DFT results

diamond cubic Si, Os interstitial defect, charge 0, spin 1, about Td symmetry, nucleus: Os with 10 Si at 2.45 to 2.72 Å, part of the defect and with the most spin | HSE06 (remark: transition-metal guests' couplings missed their lab check; much of the isotropic part may be the PAW potential's error; the PAW potential made test molecules' isotropic parts too large; the orbital term is left out, and may be large; the isotropic part lacks core polarization; in a test radical the isotropic part was over 25% off the all-electron value) | osmium-189 hyperfine tensor eigenvalue closest to zero: -159 MHz | intermediate-magnitude principal value of the ¹⁸⁹Os hyperfine tensor: -159 MHz | ¹⁸⁹Os HFC tensor eigenvalue with the largest absolute value: -159 MHz
the fourth intermediate in the aqueous cleavage of the Si-N bond of Si(NHSiH3)2F-NHSiH3 (a cluster model of silicon nitride) by water (helped by NH4⁺), 3 further explicit waters, etchant at 1 mol/L, associative path; at this point: adduct | B3LYP-D4/C-PCM | Si–N distance to the leaving group: 1.731 Å | d(Si–O) of the new bond: 1.697 Å | angle between the newly bound group and the leaving group at the reaction center: 119 degrees
amorphous InGaZnO4 with a low mass density of 5.53 g cm⁻³, O atom (neighbours Zn at 1.88 Å (which has 3 O), Zn at 1.93 Å (4 O), In at 2.01 Å (4 O); 3.39 Å from the defect) at an O vacancy (charge +2; the missing O was bonded to 2 In and 1 Zn; nearest metals Zn at 2.8 Å, In at 2.9 Å, Zn at 3.2 Å, In at 3.3 Å and Ga at 3.6 Å) | LAK on r2SCAN geometries (remark: such values missed their lab check; a learned potential made the glass; the sign means little, as η is near 1) | ¹⁷O C_Q: -3.36 MHz | quadrupolar asymmetry parameter ηQ: 0.94
gaseous CF3CH2CHF2⁺, doublet, cation of: 1,1,1,3,3-pentafluoropropane | ωB97X-D3(BJ) (remark: the ion is at best metastable) | least positive Hirshfeld partial charge among the fluorine atoms: -0.04 e | max. Hirshfeld charge on one F atom: 0.07 e | Hirshfeld charge of the CH group: 0.43 e | Hirshfeld charge of the CH2 group: 0.28 e | Hirshfeld atomic charge of the C with no bonds to H: 0.23 e | lowest spin population on an individual fluorine atom from Hirshfeld analysis: 0.00
monoclinic ZrO2 in P2_1/c, monoclinic, Cu on the Zr site, charge +1, spin 1, about C1 symmetry, nucleus: Cu with 4 O at 1.80 to 1.84 Å, part of the defect, 1.84 Å from the atom with the most spin | r2SCAN on HSE06 geometries (remark: not checked against measurements; a lower, rearranged state exists) | ⁶³Cu quadrupole coupling constant CQ: 76.1 MHz
gaseous SiCl2(SMe)⁺, singlet, cation of: dichloro(methanethiolato)silicon | ωB97X-D3(BJ) | centre-to-ligand Si–Cl distance: 1.961 Å | distance between the silicon and sulfur atoms: 2.012 Å | angle subtended at Si by two Cl atoms: 118 degrees | minimum Cl-Si-S angle: 119 degrees | widest angle at silicon between Si–Cl and Si–S bonds: 123 degrees
gas-phase addition MoO2(acac)2 + H2O → MoO(acac)2(OH)2, acac: acetylacetonate | PW6B95-D3(BJ)//ωB97X-D3(BJ) (remark: not checked against measurements) | enthalpy of reaction at 298 K: 56.4 kJ mol⁻¹
a-Si2N2O (NH2: 1.7 nm⁻², OH: 3.4 nm⁻², NH: 3.4 nm⁻²), reaction N-H* + AsH3 → N-AsH2* + H2, 1.18 nm² supercell | HSE06-D3(BJ)//r2SCAN+rVV10 (remark: not checked against measurements; its edge-sharing tetrahedra may be unusually reactive; one patch of a glass that a learned potential made; the slab has a lower form) | E(adsorbed products) − E(separated reactants): 0.36 eV | reaction energy between isolated reactants and isolated products: 0.39 eV | desorption energy of the gaseous by-product: 0.03 eV
gas-phase reaction Cr(dmap)3 → Cr(dmap)2 + dmap, dmap: 1-dimethylamino-2-propoxo | a collision-limit estimate on ωB97M(2)//PBE0-D3(BJ) (remark: not checked against measurements) | log₁₀ of the upper-bound high-pressure-limit rate coefficient in s⁻¹ at 200 °C: -11.1 | log₁₀ of the upper-bound high-pressure-limit rate coefficient in s⁻¹ at 300 °C: -5.3 | log₁₀ of the upper-bound high-pressure-limit rate coefficient in s⁻¹ at 400 °C: -1.2
O vacancy with added NH near the a-HfO2/a-In2O3 interface, depth in a-In2O3 = 6.5 Å, relative to interface 1 | HISS (remark: one site in one model; shallow levels aren't counted; the passivant doesn't stay bonded at the defect) | most stable defect charge state with the Fermi energy at the amorphous In2O3 valence-band edge: 2 e | defect charge state with the Fermi level at the conduction band edge of amorphous In2O3: 0.00 e
two-atom system of uncharged Br and Os in free space, energies in the center-of-mass system, collision at zero impact parameter, lowest state found | scalar-relativistic PBE0 (remark: not checked against measurements; lacks spin-orbit coupling, which matters here) | minimum approach distance at an energy of 1 eV: 1.821 Å | minimum approach distance at an energy of 3 eV: 1.752 Å | minimum approach distance at an energy of 10 eV: 1.610 Å | minimum approach distance at an energy of 30 eV: 1.414 Å | minimum approach distance at an energy of 100 eV: 1.162 Å
hydroxylated α-Al2O3(0001) surface with 15.3 bridging OH groups per nm², band of the rock of CH3 bonded to N (the 3rd highest in wavenumber of 3 such; 2 modes per cell) at the reacting site after the step O-H* + SiMe2(NMe2)2 → O-SiMe2(NMe2)* + HNMe2, cell area 1.4 nm² | rev-vdW-DF2 (remark: such values missed their lab check in r2SCAN+rVV10; the product may have lower forms) | harmonic vibrational frequency (intensity-weighted average): 1061 cm⁻¹